[r²SCAN+rVV10] SnNi9Hf2 (P4/mmm), neutral nickel vacancy (site 3 of 4), 48-atom cell: density of electronic states g(E) within roughly 0.4 eV on either side of the Fermi level = 0.351 states/eV per atom
[DFT-PBEsol] Ti8Nb2C7N (Pm), middle pair: density of electronic states g(E) within roughly 0.4 eV on either side of the Fermi level = 0.379 states/eV per atom, defect pairing energy (negative when pairing is favourable) = 0.021 eV
[DFT-PBEsol] Sn4Ir (P4/nbm): density of electronic states g(E) within roughly 0.4 eV on either side of the Fermi level = 0.358 states/eV per atom
[DFT-PBEsol] Al2Co5Ir (Amm2), neutral iridium vacancy, 32-atom cell: density of electronic states g(E) within roughly 0.4 eV on either side of the Fermi level = 1.272 states/eV per atom, spin polarization around the Fermi energy = -58.82 %, total magnetic moment per cell = 27.21 μB, largest local spin magnetic moment μ_spin = 1.466 μB
[DFT (LDA)] Pt4Sr2Si3 (C2): density of electronic states g(E) within roughly 0.4 eV on either side of the Fermi level = 0.547 states/eV per atom
[DFT-r2SCAN] AuSrP (I-4m2): density of electronic states g(E) within roughly 0.4 eV on either side of the Fermi level = 0.177 states/eV per atom
[r²SCAN+SOC] Mo2LaSi2C (P4/mmm): density of electronic states g(E) within roughly 0.4 eV on either side of the Fermi level = 0.467 states/eV per atom
[SOGGA] AlPt2CaSi (P4/nmm), neutral carbon interstitial, 30-atom cell: density of electronic states g(E) within roughly 0.4 eV on either side of the Fermi level = 0.400 states/eV per atom
[DFT (LDA)] InNi6Sb (P-6m2), neutral indium-on-nickel antisite (site 1 of 2), 24-atom cell: density of electronic states g(E) within roughly 0.4 eV on either side of the Fermi level = 0.722 states/eV per atom
[BEEF-vdW] LaThPt4Si4 (C2/m), neutral O interstitial, 30-atom cell: density of electronic states g(E) within roughly 0.4 eV on either side of the Fermi level = 0.468 states/eV per atom
[DFT-HSE06] Mo3W (P2/m), neutral nitrogen interstitial, 32-atom cell: density of electronic states g(E) within roughly 0.4 eV on either side of the Fermi level = 0.467 states/eV per atom
[DFT-HSE06] PdCa3Ba (Pm-3m), nickel replacing palladium, 1 in 8: density of electronic states g(E) within roughly 0.4 eV on either side of the Fermi level = 0.748 states/eV per atom
[DFT-r2SCAN] Pd3La3Cd2Li (Amm2): density of electronic states g(E) within roughly 0.4 eV on either side of the Fermi level = 0.627 states/eV per atom
[r²SCAN+SOC] nine-layer rhombohedral RuBaO3, yttrium replacing barium (site 2 of 2), 1 in 6: density of electronic states g(E) within roughly 0.4 eV on either side of the Fermi level = 0.557 states/eV per atom
[DFT-r2SCAN] GaZr2C (R3m): density of electronic states g(E) within roughly 0.4 eV on either side of the Fermi level = 0.375 states/eV per atom
[rVV10] 1T-PdSe2, tin replacing palladium, 1 in 9: density of electronic states g(E) within roughly 0.4 eV on either side of the Fermi level = 0.441 states/eV per atom